DFT results

With PBEsol on r2SCAN geometries, we obtain for interstitial Li in NiSi2 (Fm-3m, no. 225) (remark: not checked against measurements) an E_sol(Li) vs. bulk Li of 0.49 eV.
Calculations on the reaction Ni(CH2CHCH2)(Cp)* → Ni(CH2CHCH2)* + (Cp)* on Ni/Si-terminated NiSi(111) precovered with 7.8 Ni per nm² (cell cross-section 1.16 nm^2) with harmonic transition-state theory on r2SCAN+rVV10//rev-vdW-DF2 (remark: the same calculation in rev-vdW-DF2 missed its lab check on clean surfaces' barriers; only an estimate, as no saddle converged; may be too fast, as any rise to the separated fragments isn't counted) yield a reactive sticking coefficient at 300 °C (log10) of 0.0.
Calculations on an O atom (neighbours In at 2.05 Å (which has 5 O), Zn at 2.16 Å (5 O), In at 2.18 Å (6 O), In at 2.22 Å (6 O)) in a-In-Zn-O (cation ratio In:Zn = 1:1) (quenched sample no. 6, free of defects, convolved with a 1 eV broadening function, energies calibrated on the observed peak of ZnO) with LAK with a full core hole on r2SCAN geometries (remark: not checked against measurements; a learned potential made the glass) yield a σ_peak (O K-edge absorption, 1st of 4 peaks) of 0.93 Mb, a maximum cross-section σ_max of O K-edge absorption peak 2 of 4 of 0.78 Mb, an O K-edge NEXAFS cross section at the 3rd of 4 maxima of 0.57 Mb and an O K-edge XAS peak cross-section (peak 4 of 4) of 0.38 Mb.
With HSE06 on r2SCAN geometries, we obtain for a Zn atom (bonded to 4 O; 2.39 Å from the defect) at interstitial H (charge -1; as a hydroxyl; nearest metals Zn at 2.3 Å, Zn at 2.4 Å, Zn at 2.4 Å, Zn at 2.7 Å and Ga at 2.9 Å) in amorphous Ga-Zn oxide (Ga:Zn = 1:2) (remark: such values missed their lab check; a learned potential made the glass; it may ionize in a larger cell; metals trap two of the electrons, and in HSE06 such forms are almost never as stable as charge +1; includes a lasting rearrangement of the glass) a ⁶⁷Zn C_Q of -25.8 MHz.
With HISS, we obtain for a regular Hf-O bond near the interface of HfSiO4 on Si(001) (1.4 Å into the amorphous HfSiO4 from interface 1, the upper (001) face of Si against HfSiO4, total charge 0, reaction: Hf-O + H2O → Hf-OH + H-O) (remark: one path at one site in one model; the bonds that change differ from those named; not checked against measurements) an EIS relative to neutral site + H2O(g) of -0.12 eV, an energy at the top of the minimum-energy path relative to the unreacted neutral site and isolated H2O of 1.54 eV and a final-state energy, EFS, with the bare neutral site and H2O in the gas phase as the energy zero of 1.15 eV.
With DD-PBE0, we obtain for the O-site F dopant in a-InGaZnO4 (3 K/ps quench) (original O-site coordination: 1 Ga + 3 Zn at 1.85, 2.03, 2.07 and 2.09 Å, respectively) (remark: a learned potential made the glass; not checked against measurements; one site in one model) a Fermi level, counted upwards from the conduction band minimum, at which the ion takes two electrons and parts into a neutral O vacancy and a distant ion (charge +1) of 0.53 eV.
Calculations on an O atom (bonded to 3 In and 1 Ga; to 2 In and 1 Ga without the defect; 3.04 Å from the defect) at an O vacancy with one H 3.4 Å away (charge -1; as H on metal; the missing O was bonded to 3 In and 1 Zn; the metals nearest to the vacant site are Ga at 1.6 Å, In at 1.7 Å, In at 2.4 Å, Zn at 3.0 Å and In at 3.6 Å) in amorphous phase of In-Ga-Zn-O with 2:1:1 cation stoichiometry with DFT-r2SCAN (remark: not checked against measurements; a learned potential made the glass; metals trap two of the electrons, and in HSE06 such forms are almost never as stable as charge +1; without the cell's charged background, about 0.2 eV higher per unit of positive charge; with the core hole its sign may differ) yield an initial-state O 1s core-level shift (CLS) from the mean O binding energy in the defect-free film of 0.46 eV and an O 1s binding energy shift in the initial-state approximation, relative to the same atom without the defect of 0.03 eV.
Calculations on an N atom (bonded to 2 C and Zr) of intact adsorbed Zr(NEtMe)4 on bare Mo(110) (coverage 0.65 per nm²) with r2SCAN ΔSCF on r2SCAN+rVV10 geometries (remark: not checked against measurements) yield an initial-state part of the N 1s shift (relative to N bonded to 2 C and Zr in gaseous Zr(NEtMe)4, after adding the adsorbate-free surface's work function) of 1.63 eV.